r2SCAN with spin–orbit coupling run on Tl2SnF6 (thallium tin fluoride) (P-3m1) finished: spin-orbit-induced spin splitting in the valence band = 0.00 meV, linear-in-k valence-band spin-splitting parameter = 0.00 eV Å, CB spin splitting = 0.00 meV, spin-splitting strength α in the conduction band = 0.00 eV Å
r2SCAN with spin–orbit coupling run on LaAu3(CN)6·3H2O (P63/mcm) finished: spin-orbit-induced spin splitting in the valence band = 0.00 meV, linear-in-k valence-band spin-splitting parameter = 0.00 eV Å, CB spin splitting = 0.00 meV, spin-splitting strength α in the conduction band = 0.00 eV Å
r2SCAN with spin–orbit coupling run on SnRb2Br2Cl4 (I4/mmm) finished: spin-orbit-induced spin splitting in the valence band = 0.00 meV, linear-in-k valence-band spin-splitting parameter = 0.00 eV Å, CB spin splitting = 0.00 meV, spin-splitting strength α in the conduction band = 0.00 eV Å
r2SCAN with spin–orbit coupling run on BaSr2Al2P4 (C2/m) finished: spin-orbit-induced spin splitting in the valence band = 0.00 meV, linear-in-k valence-band spin-splitting parameter = 0.00 eV Å, CB spin splitting = 0.00 meV, spin-splitting strength α in the conduction band = 0.00 eV Å
r2SCAN with spin–orbit coupling run on BiOsSe (bismuth osmium selenide) (P21/c) finished: spin-orbit-induced spin splitting in the valence band = 0.00 meV, linear-in-k valence-band spin-splitting parameter = 0.00 eV Å, CB spin splitting = 0.00 meV, spin-splitting strength α in the conduction band = 0.00 eV Å
r2SCAN with spin–orbit coupling run on Ga3Ca3SbSi2O14 (P321) finished: spin-orbit-induced spin splitting in the valence band = 7 meV, linear-in-k valence-band spin-splitting parameter = 0.07 eV Å, CB spin splitting = 0.00 meV
r2SCAN with spin–orbit coupling run on SnCs2I5Cl (I4mm) finished: spin-orbit-induced spin splitting in the valence band = 3 meV, linear-in-k valence-band spin-splitting parameter = 0.11 eV Å, CB spin splitting = 7 meV, spin-splitting strength α in the conduction band = 0.33 eV Å
r2SCAN with spin–orbit coupling run on La3SbO7 (Cmcm) finished: spin-orbit-induced spin splitting in the valence band = 0.00 meV, linear-in-k valence-band spin-splitting parameter = 0.00 eV Å, CB spin splitting = 0.00 meV, spin-splitting strength α in the conduction band = 0.00 eV Å
r2SCAN with spin–orbit coupling run on XeF2N2O4 (P-1) finished: spin-orbit-induced spin splitting in the valence band = 0.00 meV, linear-in-k valence-band spin-splitting parameter = 0.00 eV Å, CB spin splitting = 0.00 meV, spin-splitting strength α in the conduction band = 0.00 eV Å
r2SCAN with spin–orbit coupling run on SnC2O4 (C2/c) finished: spin-orbit-induced spin splitting in the valence band = 0.00 meV, linear-in-k valence-band spin-splitting parameter = 0.00 eV Å, CB spin splitting = 0.00 meV, spin-splitting strength α in the conduction band = 0.00 eV Å
r2SCAN with spin–orbit coupling run on C20H10O4 (P-1) finished: spin-orbit-induced spin splitting in the valence band = 0.00 meV, linear-in-k valence-band spin-splitting parameter = 0.00 eV Å, CB spin splitting = 0.00 meV, spin-splitting strength α in the conduction band = 0.00 eV Å
r2SCAN with spin–orbit coupling run on C19H16O2 (P-1) finished: spin-orbit-induced spin splitting in the valence band = 0.00 meV, linear-in-k valence-band spin-splitting parameter = 0.00 eV Å, CB spin splitting = 0.00 meV, spin-splitting strength α in the conduction band = 0.00 eV Å
r2SCAN with spin–orbit coupling run on K2Li2HfS4 (potassium lithium hafnium sulfide) (C2/m) finished: spin-orbit-induced spin splitting in the valence band = 0.00 meV, linear-in-k valence-band spin-splitting parameter = 0.00 eV Å, CB spin splitting = 0.00 meV, spin-splitting strength α in the conduction band = 0.00 eV Å
r2SCAN with spin–orbit coupling run on Cd2UO5 (cadmium uranium oxide) (C2/c) finished: spin-orbit-induced spin splitting in the valence band = 0.00 meV, linear-in-k valence-band spin-splitting parameter = 0.00 eV Å, CB spin splitting = 0.00 meV, spin-splitting strength α in the conduction band = 0.00 eV Å
r2SCAN with spin–orbit coupling run on CsSbF4 (cesium tetrafluoroantimonate(III)) (Pbam) finished: spin-orbit-induced spin splitting in the valence band = 0.00 meV, linear-in-k valence-band spin-splitting parameter = 0.00 eV Å, CB spin splitting = 0.00 meV, spin-splitting strength α in the conduction band = 0.00 eV Å
r2SCAN with spin–orbit coupling run on CuSrSeF (P4/nmm) finished: spin-orbit-induced spin splitting in the valence band = 0.00 meV, linear-in-k valence-band spin-splitting parameter = 0.00 eV Å, CB spin splitting = 0.00 meV, spin-splitting strength α in the conduction band = 0.00 eV Å
r2SCAN with spin–orbit coupling run on RbTl4F5 (rubidium thallium fluoride) (I4/m) finished: spin-orbit-induced spin splitting in the valence band = 0.00 meV, linear-in-k valence-band spin-splitting parameter = 0.00 eV Å, CB spin splitting = 0.00 meV, spin-splitting strength α in the conduction band = 0.00 eV Å
r2SCAN with spin–orbit coupling run on Na2NiH6 (sodium nickel hydride) (Fm-3m) finished: spin-orbit-induced spin splitting in the valence band = 0.00 meV, linear-in-k valence-band spin-splitting parameter = 0.00 eV Å, CB spin splitting = 0.00 meV, spin-splitting strength α in the conduction band = 0.00 eV Å
r2SCAN with spin–orbit coupling run on C18H30Cl2O2P2PtS2 (P-1) finished: spin-orbit-induced spin splitting in the valence band = 0.00 meV, linear-in-k valence-band spin-splitting parameter = 0.00 eV Å, CB spin splitting = 0.00 meV, spin-splitting strength α in the conduction band = 0.00 eV Å
r2SCAN with spin–orbit coupling run on AcAgCr2O8 (actinium silver chromium oxide) (P-3m1) finished: spin-orbit-induced spin splitting in the valence band = 0.00 meV, linear-in-k valence-band spin-splitting parameter = 0.00 eV Å, CB spin splitting = 0.00 meV, spin-splitting strength α in the conduction band = 0.00 eV Å
r2SCAN with spin–orbit coupling run on NaTlIn2Cl4 (sodium thallium indium chloride) (P2/m) finished: spin-orbit-induced spin splitting in the valence band = 0.00 meV, linear-in-k valence-band spin-splitting parameter = 0.00 eV Å, CB spin splitting = 0.00 meV, spin-splitting strength α in the conduction band = 0.00 eV Å
r2SCAN with spin–orbit coupling run on Pb2Se4H2 (P1) finished: spin-orbit-induced spin splitting in the valence band = 87 meV, linear-in-k valence-band spin-splitting parameter = 0.98 eV Å, CB spin splitting = 230 meV
r2SCAN with spin–orbit coupling run on Bi2Te3 (bismuth telluride) (R3m) finished: spin-orbit-induced spin splitting in the valence band = 41 meV, linear-in-k valence-band spin-splitting parameter = 0.67 eV Å, CB spin splitting = 13 meV
r2SCAN with spin–orbit coupling run on Sr2Hf3S8 (strontium hafnium sulfide) (C2/m) finished: spin-orbit-induced spin splitting in the valence band = 0.00 meV, linear-in-k valence-band spin-splitting parameter = 0.00 eV Å, CB spin splitting = 0.00 meV, spin-splitting strength α in the conduction band = 0.00 eV Å